Q: What does rev-vdW-DF2 give for Al(C2H5)3Br* → Al(C2H5)3* + Br* over the clean Al-terminated D023-ZrAl3(110) surface?
A: The Al-Br distance in the transition state (breaking bond) is 3.79 Å, the magnitude of the transition state's imaginary frequency (rigid slab) is 28 cm-1, the net Bader charge on the adsorbate in the transition state is -0.89 e and the zero-point correction to the forward barrier is 0.00 eV.